Calculated properties

NiCoO2 (space group R-3m), +1.5% biaxial strain in the (0001) plane by rigid-ion Morse (force field) => energy difference ΔE with respect to the unstrained lattice 2.679 meV per atom, average in-plane stress (σxx + σyy)/2 (tensile > 0) 2.091 GPa
orthorhombic YSc₄N₅ (space group #71), biaxially strained by +0.8% in the (001) plane by PET-OMAD-S+D3(BJ) (machine-learned potential) => energy difference ΔE with respect to the unstrained lattice 2.190 meV per atom, average in-plane stress (σxx + σyy)/2 (tensile > 0) 3.703 GPa
FeCoNi2B2 (space group Fmm2), +1.2% uniaxial strain along [010] by SevenNet-l3i5 (machine-learned potential) => energy difference ΔE with respect to the unstrained lattice 1.185 meV per atom, tension-positive uniaxial stress 3.524 GPa
tetragonal ZnHgS₂ (space group #115), +1.5% uniaxial strain parallel to [100] by GGA-PBE => energy difference ΔE with respect to the unstrained lattice 0.904 meV per atom, tension-positive uniaxial stress 0.763 GPa
trigonal Ge₂Ga₂Te₅ (space group #164), biaxially strained by -2.4% in the (0001) plane by r²SCAN+rVV10 (remark: doubtful) => energy difference ΔE with respect to the unstrained lattice 10.25 meV per atom
orthorhombic Cu₂FeSnS₄ (space group #42), biaxially strained by +3% in the (001) plane by SevenNet-l3i5 (machine-learned potential) => energy difference ΔE with respect to the unstrained lattice 7.081 meV per atom, average in-plane stress (σxx + σyy)/2 (tensile > 0) 1.877 GPa
B-type Sc2O3 (space group C2/m), +1.5% uniaxial strain along [001] by rigid-ion Morse (force field) => energy difference ΔE with respect to the unstrained lattice 2.592 meV per atom, tension-positive uniaxial stress 4.807 GPa
Al3As2Sb (space group Imm2), +2% biaxial strain in the (001) plane, other dimensions held by GGA-PBEsol => energy difference ΔE with respect to the unstrained lattice 8.543 meV per atom, average in-plane stress (σxx + σyy)/2 (tensile > 0) 2.684 GPa
tetragonal NaZnAs (space group #129), biaxially strained by +1.5% in the (001) plane by GGA-PBE => energy difference ΔE with respect to the unstrained lattice 2.431 meV per atom, average in-plane stress (σxx + σyy)/2 (tensile > 0) 1.259 GPa
trigonal In₄TeSeS₂ (space group #156), under biaxial strain of +3% in the (0001) plane, other dimensions fixed by MACE-MPA-0+D3(BJ) (machine-learned potential) => energy difference ΔE with respect to the unstrained lattice 12.85 meV per atom, average in-plane stress (σxx + σyy)/2 (tensile > 0) 2.125 GPa
monoclinic Cd₃Ga₂SnO₈ (space group #8), biaxially strained by +2.4% in the (001) plane by LDA => energy difference ΔE with respect to the unstrained lattice 8.527 meV per atom, average in-plane stress (σxx + σyy)/2 (tensile > 0) 4.676 GPa
Ga3AlAs4 (space group P3m1), +1.5% uniaxial strain along [0001], other dimensions held by MACE-MPA-0+D3(BJ) (machine-learned potential) => energy difference ΔE with respect to the unstrained lattice 2.536 meV per atom, tension-positive uniaxial stress 2.313 GPa
wurtzite AlP (space group P63mc), +2% uniaxial strain along [1-100], other dimensions held by GGA-PBEsol => energy difference ΔE with respect to the unstrained lattice 3.808 meV per atom, tension-positive uniaxial stress 2.955 GPa
rhombohedral SiSn (space group #160), under biaxial strain of -1.5% in the (0001) plane, other dimensions fixed by GGA-PBE (remark: doubtful) => energy difference ΔE with respect to the unstrained lattice 5.186 meV per atom
monoclinic CoNi₃Si₈ (space group #12), biaxially strained by -0.75% in the (010) plane by MACE-MPA-0 (machine-learned potential) => energy difference ΔE with respect to the unstrained lattice 1.295 meV per atom, average in-plane stress (σxx + σyy)/2 (tensile > 0) -2.121 GPa
tetragonal MgZnO₂ (space group #141), +0.5% uniaxial strain parallel to [100] by rigid-ion Morse (force field) => energy difference ΔE with respect to the unstrained lattice 0.172 meV per atom, tension-positive uniaxial stress 1.177 GPa